Computed values

Formula  System  Theory  Relative energy E_rel vs. the P63mc (form 1) polymorph [meV/atom]
6H-ZnS  started as P63mc (form 2)  PBE+D3  -0.39